{"formula": "Na substituting for Ti in amorphous Ti47N33O20", "case": "averaged over sites", "xc": "DFT-r2SCAN", "remark": "not checked against measurements; a learned potential made the glass; sites were chosen for an easy hop of the host's atom", "defect-pair binding energy with a neighbouring V_Ti (positive: attractive, negative: repulsive) [eV]": -0.23, "E_m (hop into adjacent Ti vacancy) [eV]": 0.33, "E_a(vacancy hop) − E_a(Ti self-hop), from barrier difference minus vacancy binding [eV]": -0.35}
{"formula": "diamond cubic silicon", "case": "Bi_Si–Si_i center, charge 0, spin 1/2, about Cs symmetry, nucleus: Si with 4 Si at 2.33 to 2.37 Å, 5.27 Å from the atom with the most spin, mean of 2 alike", "xc": "PBEsol on HSE06 geometries", "Voronoi atomic spin population ρ [electrons]": 0.013}
{"formula": "Ir thermal ALD on Ir(111) with Ir(CH2CHCH2)(CO)3 as the precursor and H2O2 as the co-reactant", "case": "doses: 10 Pa for 2 s then 100 Pa for 10 s, with 5 s purges", "xc": "a mean-field microkinetic model on r²SCAN+rVV10//rev-vdW-DF2 (worse than guessing on published processes)", "remark": "this model missed its lab check; the model has no sink for the precursor's carbon, so any that stays limits growth; unlimited, CVD-like growth from an endless supply of gas, with solid C favoured", "net GPC (Ir, 200 °C) [atoms/nm²]": 110, "net GPC (Ir, 400 °C) [atoms/nm²]": 220}
{"formula": "gaseous B(OiPr)", "case": "name: isopropoxoboron", "xc": "binary-encounter-Bethe (BEB) theory on G0W0 levels//ωB97X-D3(BJ)", "remark": "not checked against measurements", "total electron-impact ionization cross section at 10 eV [Å²]": 0.164, "total electron-impact ionization cross section at 12 eV [Å²]": 0.536, "total electron-impact ionization cross section at 15 eV [Å²]": 1.40, "total electron-impact ionization cross section at 20 eV [Å²]": 3.81, "total electron-impact ionization cross section at 30 eV [Å²]": 7.57, "total electron-impact ionization cross section at 50 eV [Å²]": 10.8}
{"formula": "hydroxylated monoclinic HfO2(001) (bridging OH density 7.6 nm⁻²)", "case": "band of the bend of OH bonded to two Hf (the highest in wavenumber of 3 such; 4 modes per cell), 1.1 nm² supercell", "xc": "DFT-PBEsol", "remark": "such values missed their lab check in r2SCAN+rVV10", "intensity-weighted average harmonic wavenumber [1/cm]": 1127}
{"formula": "amorphous SiO2 of ordinary density, built by bond switching", "case": "one NO molecule", "xc": "transition-state theory on r²SCAN on r²SCAN+rVV10 geometries", "remark": "not checked against measurements; the glass is a bond-switching model; the search can miss sites where the gas takes an electron or reacts; uncertain by an order of magnitude or more; a real film may be far more permeable; in some cells one of the path's saddles is unconfirmed, so the barrier may be too low", "log10 of the permeation coefficient in mol/(m·s·Pa) (low-pressure limit, 25 °C, median of 5 cells)": -27.3, "log10 of the permeation coefficient in mol/(m·s·Pa) (low-pressure limit, 200 °C, median of 5 cells)": -23.0, "log10 of the permeation coefficient in mol/(m·s·Pa) (low-pressure limit, 400 °C, median of 5 cells)": -20.7, "log10 of the permeation coefficient in mol/(m·s·Pa) (low-pressure limit, 900 °C, median of 5 cells)": -18.3}
{"formula": "nickel monoaluminide", "sg": "Pm-3m", "case": "W randomly substituted for Al, 6% of Al sites, equivalent to 2.8 per 100 total lattice sites", "xc": "r²SCAN on PBEsol geometries", "approximate Ni share of the projected DOS at the Fermi level [%]": 84, "approximate Al share of the projected DOS at the Fermi level [%]": 7, "approximate W share of the projected DOS at the Fermi level [%]": 10}
{"formula": "ZrCl4 on Cu(100)-c(2×2)-Cl (0.5 ML Cl in fourfold hollows)", "case": "molecularly adsorbed at 0.99 per nm²", "xc": "r²SCAN+rVV10", "distortion energy of the surface on adsorption [eV]": 0.00, "deformation energy of the adsorbate [eV]": 0.03, "adsorbate-slab interaction energy, excluding deformation energies [eV]": -0.48, "nonlocal correlation contribution to the adsorption energy (dispersion) [eV]": -0.36, "ΔE_ZPE on adsorption [eV]": 0.01, "highest adsorbate harmonic frequency [1/cm]": 419}
{"formula": "molybdenum phosphide", "sg": "P-6m2", "case": "vacancy-mediated nickel diffusion, substitutional on the Mo site, paired with V_Mo", "xc": "DFT-r2SCAN", "remark": "not checked against measurements; activation energies built on it missed their lab check", "E_m in the (001) plane [eV]": 3.77, "E_m (3D), upper bound [eV]": 5.07, "energy of the highest solute–vacancy exchange transition state above the lowest-energy solute–vacancy pair [eV]": 0.59}
{"formula": "a-Al2O3 on a-SiO2", "case": "O atom (bonded to 3 Al at 1.78 to 1.80 Å; 2.3 Å from the defect's centre; 2.8 Å into the amorphous Al2O3 from the interface) at an O vacancy (charge +1; spin moment 1 μB; 2.6 Å into the amorphous Al2O3 from the interface) in a stack", "xc": "PBEsol ΔSCF on HSE06 geometries", "remark": "atoms' shifts narrowly missed their lab check; one small model of the interface; not converged with the cell's size", "initial-state component of the O 1s CLS vs. the same atom in the defect-free cell [eV]": 0.92}
{"formula": "SiH3(NMe2) adsorbed on bare Ge(111), with adatoms and rest atoms (2×2)", "case": "molecularly adsorbed at 0.60 per nm²", "xc": "r²SCAN+rVV10", "adsorbate net charge from Bader analysis [e]": 0.14, "adsorbate-induced shift of the vacuum level [eV]": -0.96}
{"formula": "a-InGaZnO (In:Ga:Zn = 4:1:1)", "case": "interstitial H (charge -1)", "xc": "DFT-r2SCAN", "remark": "not checked against measurements; a learned potential made the glass; without the cell's charged background, about 0.2 eV higher per unit of positive charge; with the core hole its sign may differ; some sites aren't minima in HSE06; some sites include a lasting rearrangement of the glass; most sites probably have a lower form", "initial-state O 1s BE shift (avg. over O within 4 Å of the defect vs. same atoms without it, avg. of 28 sites) [eV]": -0.06, "initial-state O 1s binding energy shift (averaged over O atoms within 4 Å of the defect, relative to the same atoms in the defect-free structure, minimum of 28 sites) [eV]": -0.23, "initial-state ΔE_B(O 1s) (mean for the defect's O neighbors within 4 Å, referenced to the same atoms in the defect-free cell, highest of 28 sites) [eV]": 0.30}
{"formula": "adsorbed AlH(CH3) on IrAl(110) (mixed Al/Ir termination, 15.6 Ir/nm² preadsorbed)", "case": "1.02 nm² surface supercell", "xc": "RPBE//rev-vdW-DF2", "remark": "the same calculation in rev-vdW-DF2 missed its lab check on clean surfaces; a bond is so stretched that an adsorbate may be little more than its pieces; an adsorbed state may be short-lived", "ΔE_f vs. Al(s) and CH4(g) [eV]": -1.81, "adsorption energy relative to that on the clean surface (positive = destabilized) [eV]": -0.37}
{"formula": "a free-standing (001) film of 6 cation layers cut from polar orthorhombic (Pca21) ZrO2", "case": "polar axis c, 1×2 cell, with 2 × (OH⁻ added on the positive face and H⁺ added on the negative face), doped with 1 N for O and 1 F for O per 53 Å² cell, dopants in the outermost cation layer at the polarization's positive face", "xc": "one-shot HSE06 on r²SCAN+rVV10 orbitals and geometries", "remark": "not checked against measurements; includes a lasting rearrangement of the host", "energy of solution of N from HF and NH3, releasing H2O [eV per N]": 0.106}
{"formula": "GaN(0001) at an Cl coverage of 3/4 relative to the outermost Ga atoms", "case": "recoil ejection of Cl from the surface, outward normal impulse on the chlorine atom, bound to the surface via 2 gallium neighbors and recessed 0.24 Å from the highest atom, 1.05 nm² simulation cell at 0 K", "xc": "RPBE on r²SCAN geometries", "remark": "not checked against measurements", "unrelaxed removal energy of neutral Cl (all atoms fixed) [eV]": 3.70}
{"formula": "a-Ga-Zn-O (cation ratio Ga:Zn = 2:1)", "case": "O atom (bonded to 1 Ga and 2 Zn; to 2 Ga and 2 Zn without the defect; 2.13 Å from the defect) at an O vacancy (charge 0; the missing O was bonded to 2 Ga and 2 Zn; nearest metals Zn at 2.1 Å, Ga at 2.2 Å, Ga at 2.2 Å, Zn at 2.3 Å and Ga at 3.5 Å)", "xc": "HSE06 on r²SCAN geometries", "remark": "such values missed their lab check; a learned potential made the glass; the sign means little, as η is near 1", "¹⁷O quadrupole coupling C_Q (eQV_zz/h) [MHz]": -4.88}
{"formula": "polar Pca2₁ Hf0.5Zr0.5O2 containing Mg on 6.25% of cation sites together with compensating O-site vacancies on 3.12% of O sites", "case": "(001) film with ε_xx = ε_yy = +2% in the film plane, one Hf15Zr15Mg2O62 SQS supercell, homogeneous reversal, former spacer layers carrying the polarization afterwards and former polar layers acting as spacers", "xc": "r²SCAN+rVV10", "volume per cation site (TS) [Å³]": 34.50, "computed bandgap (at the transition state) [eV]": 4.09}
{"formula": "clean (10-10) surface of wurtzite ZnO", "case": "F atom (in ClF2; bonded to Cl) of reacted ClF3 (split into ClF2 (on O and Zn) and F (on Zn)), adsorption density 0.75 nm⁻²", "xc": "r²SCAN+rVV10", "remark": "other products may be lower", "r(F-Cl) [Å]": 1.79, "vertical offset Δz from the highest non-H atom of the pre-adsorption surface [Å]": 1.8}
{"formula": "unsupported (100) nanosheet comprising 8 cationic layers of t-Hf0.5Zr0.5O2 (P42/nmc)", "case": "indices in the a, b, c = 3.6, 3.6, 5.2 Å setting, Hf/Zr alternating plane by plane, after adsorption of 3 HF per side per 37 Å² cell", "xc": "r²SCAN+rVV10", "remark": "not checked against measurements; it may have no barrier to the lower form; sensitive to the arrangement of H; only metastable", "average bond length in cation layer 7 from the surface with the higher vacuum level [Å]": 2.125, "average bond length in cation layer 8 from the surface with the higher vacuum level [Å]": 2.089}
{"formula": "Co(0001) (clean surface)", "case": "C atom (in C2H5; bonded to 3 H and C, and to Co of the surface) of the adsorbed product of the step ZnEt* → Zn* + Et* (earlier: ZnEt2 dissociates at its bond to Et), adsorption density 1.19 nm⁻²", "xc": "r²SCAN on r²SCAN+rVV10 geometries", "remark": "the product may have lower forms", "ground-state partial charge on C from Bader analysis [e]": -0.04, "q_Bader(C) with the core hole (hole charge included) [e]": -1.10, "Bader electrons gained by the adsorbate upon core-hole creation (overestimates the charge transfer)": 0.61}
{"formula": "uncovered β-Mo2N (001) surface", "case": "ordered monolayer of the thiol C4H10S (R-SH → RS* + ½ H2, R = butyl), areal density 3.69 nm⁻², 2-molecule supercell", "xc": "optB88-vdW on rev-vdW-DF2 geometries", "remark": "not checked against measurements; r2SCAN+rVV10's magnetism here may be an artefact; noisy by about 0.05 eV", "work function Φ of the uncoated substrate [eV]": 4.15}
{"formula": "bilayer of H-WSTe (S-W-Te from the bottom) sliding from AbA BaB to AbA CbC stacking", "case": "registry given bottom first, anions in caps", "xc": "optB86b-vdW", "remark": "not checked against measurements; rough, as the gap is nearly or fully closed", "electrostatic potential step change (top − bottom, in vacuum) [mV]": -65.5, "out-of-plane 2D switchable polarisation (magnitude of ΔP_z/2) [pC/m]": 0.290}
{"formula": "near-interface N vacancy in Si4O5N2/Si(001)", "case": "d = 3.0 Å from interface 2 into a-Si4O5N2, local coordination 3 × Si", "xc": "HISS", "remark": "one site in one model; the defect moves or rebonds away from this site; its rebonding leaves an atom further out short of a bond; the same calculation in HSE06 missed its lab check", "ε(+1/0) − E_VBM, Si [eV]": 0.75, "ε(0/-1) − E_VBM, Si [eV]": 0.94}
{"formula": "iridium monosilicide", "sg": "Pnma", "case": "freestanding [001]-oriented nanowire, 0.86 nm in diameter,, periodic Ir13Si13 cell of 26 atoms, current parallel to the wire at 300 K, weighted by atomic-sphere projections", "xc": "DFT-r2SCAN", "relative contribution of under-coordinated atoms to the ballistic conductance [%]": 86.0}